1. Pb2ZnTe3 (space group No. 139), P = 2 GPa: r2SCAN (remark: doubtful) electronic density of states near the Fermi level (within about 0.2 eV) 0.064 states/eV per atom